[HSE06 on r2SCAN+rVV10 geometries] one-layer CuInP2Se6 sheet adopting the CuInP2S6 structure, εxx = εyy = +4%, uniform P → −P switching in a fixed cell (remark: not checked against measurements; not at this method's own saddle): switching energy barrier = 137.79 meV per 10-atom cell
[rev-vdW-DF2] surface reaction Al(CH3)2Cl* → Al(CH3)2* + Cl* on aluminum-terminated Al3Ti(110) precovered with 8.6 CH3/nm², slab cell with a surface area of 1.4 nm² (remark: this method missed its lab check on clean surfaces' barriers; the layer has a lower arrangement that the search missed; the saddle has no imaginary mode on a rigid slab; the surface itself rearranges; the layer rearranges into a lower form than its reference; the layer is metastable; a reactant or product has no intact minimum): apparent activation barrier, referenced to the gas-phase reactant = 2.34 eV
[rev-vdW-DF2//r2SCAN+rVV10] HBr-adsorbed bixbyite Y2O3(111) (1.5 HBr/nm², initially bare), 1.94 nm² slab cell: E_vac(modified) − E_vac(unmodified), each relative to the potential deep in the slab = 0.27 eV
[DFT-HSE06] Ga vacancy near the pseudomorphic Al0.5Ga0.5N/GaN(0001) interface, 4.2 Å deep in GaN from interface 2, the N-polar (000-1) face of GaN in contact with Al0.5Ga0.5N, 4-fold N coordinated (remark: one site in one model; the defect moves or rebonds away from this site; a broken-symmetry spin state; this method missed its lab check): effective correlation energy U_eff at charge state +2 = -0.01 eV, effective correlation energy U_eff at charge state +1 = -0.23 eV
[RPBE//r2SCAN+rVV10] otherwise clean Si(001)-2×1, reaction CH3* + H* → CH4(g) (recombinative desorption) at facing atoms of two dimer rows (Si-CH3 and Ge-H), 2.36 nm² cell (remark: not checked against measurements; a bare dimer is flat rather than buckled in some state; a structure isn't fully relaxed): ΔEr to the adsorbed state, before desorption = 1.34 eV
[RPBE//rev-vdW-DF2] the reaction Si3H8* + I* → SiH3SiH2SiH2* + HI* on Si-terminated NbSi2(10-12) precovered with 5.2 I per nm², 1.53 nm² cell (remark: an adsorbed state may be short-lived; the barrier may be too high, as the path starts above the reactants' lowest state; the surface itself rearranges): activation energy relative to the separately adsorbed reactants = 1.89 eV
[HISS] indium phosphide, antisite phosphorus on the indium sublattice, total magnetic moment 1 μB for q = +1 and 0 μB for q = 0, metastable configuration at q = 0 (remark: such values missed their lab check): relaxation energy in charge state +1, from the equilibrium geometry of charge state 0 = 0.25 eV, SHR in charge state +1, from the geometry of charge state 0 = 17, effective vibrational energy ħΩ of the charge +1 state along the +1/0 configuration coordinate = 13 meV, relaxation energy in charge state 0, from the equilibrium geometry of charge state +1 = 0.25 eV, SHR in charge state 0, from the geometry of charge state +1 = 16, effective vibrational energy ħΩ of the charge 0 state along the +1/0 configuration coordinate = 14 meV
[rev-vdW-DF2] the reaction SiH4* → SiH3* + H* on Ni/Si-terminated NiSi(111) precovered with 1.9 (EtCp) per nm², 1.54 nm² cell (remark: this method missed its lab check on clean surfaces' barriers; an adsorbed state may be short-lived; the saddle has no imaginary mode on a rigid slab): energy barrier for the surface reaction from the adsorbed initial state = 0.19 eV